Calculated properties

Formula; Space group; Case; Theory; Remark; Result; expt.
AlS; No. 58; -; time-dependent r²SCAN; -; main peak of electron energy loss by TDDFT 17.1 eV; -
ordered Ge0.75Si0.25; No. 148; -; r²SCANh; -; volume 19.9 Å³/atom; -
Ni2F5; No. 15; -; r²SCAN+U; -; volume 11.2 Å³/atom; -
InNaTe2; No. 122; -; HSE; -; calculated least direct gap 2.10 eV; -
Ge2Se3; No. 166; -; vdW-DF-cx; -; net magnetic moment 0.00 μB/atom; -
Nb3BaO8; No. 38; -; r²SCAN; -; formation energy -2.96 eV/atom; -
CdSe2O5; No. 15; -; r²SCAN+D4; -; formation energy -1.01 eV/atom; CdSe2O5 (phase not stated): formation enthalpy -828 kJ/mol (298 K)
La2BaO4; No. 62; temperature: 300; Boltzmann equation in r²SCAN; -; "mean lattice thermal conductivity in r2SCAN at 300 K 1.93 W/(m K); lattice thermal conductivity in its worst direction at 300 K by the Boltzmann equation in r2SCAN 1.34 W/(m K); ratio of the best direction's lattice thermal conductivity to the worst's at 300 K by the Boltzmann equation in r2SCAN 2.17; mean width of the phonons, as a share of their frequency, at 300 K by the Boltzmann equation in r2SCAN 5.00 %; share of the lattice thermal conductivity that is tunnelling between modes at 300 K by the Boltzmann equation in r2SCAN 23.00 %"; -
PtB(21-31); No. 194; -; r²SCAN; -; surface energy 0.50 J/m2; -
Lu2O2(O2); Fmmm; -; r²SCAN; -; net magnetic moment 0.00 μB/atom; -
TaTiSbO6; No. 5; -; r²SCAN; -; "density 6.71 g/cm³; energy above competing phases 11 meV/atom; cohesive energy 6.29 eV/atom"; -
BaSrCu12O8; P3121; -; r²SCAN+U; -; bulk modulus 57 GPa; -
Y2BaO4; No. 62; -; SCAN; -; volume 15.5 Å³/atom; -
SnSr3Se2S2; No. 8; -; r²SCAN+rVV10; -; volume 28.5 Å³/atom; -
BiSbAs2; No. 26; -; r²SCAN+rVV10; -; "shear modulus 19 GPa; Young's modulus 48 GPa"; -
Pd6TiSc(331); No. 225; -; r²SCAN; -; surface energy 1.96 J/m2; -
LiTiS2; R-3m; -; r²SCAN; the magnetic order is undecided; net magnetic moment 0.25 μB/atom; -
TbRb3F6(110); No. 139; -; r²SCAN; perhaps lowered by a distortion; surface energy 0.10 J/m2; -
GaHf4ScSb2; No. 140; -; r²SCAN+rVV10; -; "density 10.92 g/cm³; energy above competing phases 33 meV/atom; cohesive energy 5.64 eV/atom; states at Fermi level 0.36 per eV per atom"; -
ordered CsW1.5Mo1.5Te1.5Se1.5; No. 174; -; G0W0 with spin-orbit coupling; -; calculated band gap 0.49 eV; -
2H-SnS2; -; -; r²SCAN with the gap of HSE06, with independent particles; -; "film's extinction coefficient k at 193 nm 2.08; film's refractive index n at 193 nm 3.02"; -
Zn2Cu5Ni; No. 139; -; r²SCAN; -; "density 9.00 g/cm³; cohesive energy 3.47 eV/atom; states at Fermi level 0.394 per eV per atom"; -
MgCu2K3F9; No. 63; -; HSE; -; calculated least direct gap 4.28 eV; -
PbTlF3; No. 62; -; r²SCAN+rVV10; -; formation energy -2.23 eV/atom; -